Computed values

1. amorphous Al2O3 with 7.2 F atoms/nm², surface Al atom (bonded to 2 O and F, and to C of the adsorbate; 0.9 Å below the adsorbate-free surface's top heavy atom) beside reacted AlMe3 (split into C2H6Al (on F) and CH3 (on Al)), coverage 0.90 per nm²: PBEsol ΔSCF on r2SCAN+rVV10 geometries (remark: its lab check passed, but had no case like this; one small patch, and a learned potential made the glass; the surface is metastable, as it has a lower form; its calibration, in a metal, may not carry over; other products may be lower) core-level Al 2p3/2 binding energy (from the vacuum level of the adsorbate-free surface, calibrated to one measured line) 80.51 eV
2. silicon vacancy close to the Si(110)/SiO2 interface, 1.0 Å into the Si from interface 1, at a site bonded to 1 O + 3 Si: HSE (remark: one site in one model; shallow levels aren't counted; includes a wider rearrangement of the stack) stable charge with the Fermi level at the VBM of Si 1 e, stable charge with the Fermi level at the CBM of Si -1 e
3. silicon-I, zirconium interstitial, charge +1, spin 3/2, about Td symmetry, nucleus: Si with 4 Si at 2.32 to 2.47 Å and 1 Zr at 2.53 Å, 2.53 Å from the atom with the most spin, mean of 4 alike: HSE (remark: the isotropic part lacks core polarization) isotropic ²⁹Si hyperfine coupling a -1.95 MHz, axial ²⁹Si hyperfine coupling b (A∥ = a + 2b) -0.84 MHz
4. the reaction CH3NHC* → CH3NC* + H* on Co(0001): rev-vdW-DF2 N-H distance in the transition state (breaking bond) 1.44 Å, magnitude of the transition state's imaginary frequency (rigid slab) 1323 cm-1, net Bader charge on the adsorbate in the transition state -0.51 e, zero-point correction to the forward barrier -0.19 eV